Computed values

* indium gallium aluminum arsenide (InGa₃Al₄As₈) [No. 5], neutral gallium monovacancy (site 2 of 2), 32-site supercell, all Δμ = 0 relative to the elemental phases: DFT-HSE06 (remark: doubtful: it includes the strain energy of another functional's geometry) formation energy E_f 4.22 eV
* NbTiCN [No. 99], neutral niobium monovacancy (next to 1 C and 5 N), 32-site supercell, all Δμ = 0 relative to the elemental phases: rVV10 (remark: doubtful: it includes the strain energy of another functional's geometry) formation energy E_f 2.00 eV